First-principles data

HSE06 on r2SCAN geometries run on amorphous oxide of Ga and Zn in the atomic ratio 2:1, Ga atom (bonded to 4 O at 1.81 to 1.91 Å) (the higher in coupling of 2 such), melt-quench model no. 7, without defects (remark: such values missed their lab check; a learned potential made the glass) finished: ⁷¹Ga quadrupolar coupling constant C_Q = 15.9 MHz